monoclinic HfO2 [P21/c, no. 14], tantalum-for-hafnium substitution paired with a lutetium-for-hafnium substitution, charge -1, spin 1/2, about C1 symmetry, nucleus: Hf with 7 O at 2.06 to 2.25 Å, 3.43 Å from the atom with the most spin by HSE06 hybrid DFT (remark: hardly checked against measurements for such a metal; the isotropic part lacks core polarization) -> ¹⁷⁷Hf Fermi contact hyperfine interaction 11.0 MHz, ¹⁷⁷Hf anisotropic hyperfine parameter b (A∥ = a + 2b) 0.29 MHz